Calculated properties

## gaseous InMe3(thf)⁺, doublet, cation of: trimethyl(tetrahydrofuran)indium
ωB97X-D3(BJ) results
largest C-In-O angle: 100 degrees